Formula; System; Method; Remark; Result
hydroxylated (0001) surface of wurtzite ZnO with 5.6 bridging OH groups per nm²; "surface O atom (bonded to Zn, and to W of the adsorbate; 0.5 Å above the adsorbate-free surface's top heavy atom) beside the adsorbed product of the step O-H* + WF6 → O-WF5* + HF, surface coverage 0.92 nm⁻²"; r²SCAN+rVV10; "the slab has an unscreened polarization field; the product may have lower forms"; "bond length O-Zn 1.95 Å; bond length O-W (to the adsorbate) 1.77 Å"
a-InGaZnO4 (6.9 OH/nm²); "surface O atom (bonded to Zn and 2 Ga, and to Zn of the adsorbate; 0.6 Å below the adsorbate-free surface's top heavy atom) beside the adsorbed product of the step O-H* + ZnEt2 → O-ZnEt* + C2H6, surface coverage 0.86 nm⁻²"; r²SCAN+rVV10; "one small patch, and a learned potential made the glass; the surface is metastable, as it has a lower form; the product may have lower forms"; "bond length O-Zn 1.91 Å; shortest bond length O-Ga 1.93 Å; longest bond length O-Ga 2.04 Å; bond length O-Zn (to the adsorbate) 2.12 Å"